Calculated properties

When the SnS-type monolayer Si2SeTe with Si and Se in the upper half and Si and Te in the lower half (single-domain polarization reversal in a frozen cell, reaction coordinate s = path length in all-atom coordinates) is calculated with r2SCAN+rVV10 (remark: not checked against measurements; the gap closes away from the polar form, so it's sensitive to the k-mesh), the energy relative to the start at s = 0.16 Å is 65.0 meV per 4-atom cell, the energy relative to the start at s = 0.3 Å is 190.9 meV per 4-atom cell, the energy relative to the start at s = 0.47 Å is 287.1 meV per 4-atom cell, the energy relative to the start at s = 0.63 Å is 330.2 meV per 4-atom cell, the energy relative to the start at s = 0.78 Å is 346.7 meV per 4-atom cell and the energy relative to the start at s = 0.96 Å is 289.2 meV per 4-atom cell.